Computed values

* orthorhombic In₃AsSe₃ (Amm2, #38): r²SCAN magnetic moment 0.00 μB per atom
* RbAuO (I4/mmm): HSE06 magnetic moment 0.00 μB per atom